Simulation summary

formula  system  theory  remark  result
silicon  Te_Si-N_i complex, charge +1, Cs symmetry, atom: the defect's N, with 3 Si as neighbours  r2SCAN meta-GGA  -  ω_E (stiffest axis, all other atoms clamped) 946 cm-1; middle principal Einstein frequency of the atom with the rest of the lattice held fixed 577 cm-1; ν̃_E (softest axis, all other atoms fixed) 248 cm-1
Ru(0001) (clean surface)  bis(ethylcyclopentadienyl)ruthenium adsorbed on a full inhibitor layer of CF3COOH (bound by CF3COOH → C2O2F3* + ½ H2; 6.3 per nm²), less one molecule per cell,, lateral cell area 1.57 nm², under 10 Pa of gas  transition-state theory on optB88-vdW//r²SCAN+rVV10  not checked against measurements; the inhibitors move aside, over an unknown barrier; with estimated vibrations  log10 of the fractional coverage of physisorbed or chemisorbed intact molecules in equilibrium with the gas at 250 °C, not counting reactions -3.6
dried amorphous SiO2 with 1.4 × 10¹⁴ free OH/cm² and strained, exposed surface Si  reaction HfCl4 → HfCl3* + Cl* at a full inhibitor layer of aniline (bound by aniline → C6H6N* + H*; 1.4 per nm²), A = 1.45 nm² per cell  optB88-vdW//r²SCAN+rVV10  not checked against measurements; an unconfirmed saddle; one patch of a glass that a learned potential made; the slab has a lower form  ΔE‡ relative to the separated reactants 0.01 eV; transition-state energy relative to the adsorbed state 1.19 eV; transition-state destabilization by the inhibitor (positive if raised), inhibited minus uninhibited surface at their respective best sites 0.87 eV
4H-silicon carbide  Fe_Si center, 4H polytype, charge -2, spin 2, on the hexagonal site of Si, about Cs symmetry, nucleus: Si with 4 C at 1.82 to 1.91 Å, 3.07 Å from the atom with the most spin, mean of 2 alike, the higher in isotropic coupling's size of 2 such  DD-PBE0 on HSE06 geometries  sensitive to the k-mesh  net unpaired spin inside the atomic Voronoi polyhedron 0.014 electrons